{"formula": "NbReSTe3", "sg": "P3m1", "xc": "rev-vdW-DF2", "heat of formation [eV atom⁻¹]": -0.22}